Simulation summary

Calculations on a complex of H at an interstitial site and C replacing O (H_{i}–C_{O}) in monoclinic hafnia (defect charge +1, O site with CN = 3, host d(O–Hf) = 2.04–2.14 Å) with DFT-r2SCAN yield an atoms-in-molecules (AIM) charge of one oxygen atom 1.7 Å from the defect's center of -1.18 e, an average net Bader charge of 2 hafnium atoms at a distance of 2.4 Å from the defect centre of 2.54 e, an atoms-in-molecules (AIM) charge of one oxygen atom 2.4 Å from the defect's center of -1.29 e, an atoms-in-molecules (AIM) charge of one hafnium atom 2.6 Å from the defect's center of 2.65 e, an average net Bader charge of 2 oxygen atoms at a distance of 2.6 Å from the defect centre of -1.35 e and an atoms-in-molecules (AIM) charge of one oxygen atom 2.7 Å from the defect's center of -1.35 e. Calculations on a surface O atom (bonded to Si, and to Ru of the adsorbate; 0.5 Å below the adsorbate-free surface's top heavy atom) beside the adsorbed product of the step O-Ru(C5H5)(CO)2* + H2O → O-Ru(OH)(CO)2* + CpH (earlier: RuCpEt(CO)2 binds at O-H and loses Et as C2H6) on hydroxylated α-cristobalite SiO2(101) (single silanols, 4.9 OH/nm²) (coverage = 0.61/nm2) with r2SCAN on r2SCAN+rVV10 geometries (remark: the product may have lower forms) yield a ground-state q_Bader(O) of -1.41 e and a Bader charge of O with the core hole (hole charge included) of -0.83 e. Calculations on a surface O atom (bonded to H and Al, and to Ta of the adsorbate; donating 2 H bonds to O; 0.4 Å above the adsorbate-free surface's top heavy atom) beside intact adsorbed TaF5 on hydroxylated α-Al2O3(0001) surface with 15.3 bridging OH groups per nm² (coverage = 0.73/nm2) with r2SCAN on r2SCAN+rVV10 geometries (remark: a bond of the surface opens) yield a ground-state q_Bader(O) of -1.42 e and a Bader charge of O with the core hole (hole charge included) of -0.89 e.